Calculations on Bi2AgNaO6 in R3, No. 146 with PBEsol (remark: doubtful: the cell and its end members may not have kept one structure) yield an energy of mixing from AgBiO3 and NaBiO3 in the R-3 structure of -0.882 meV/atom.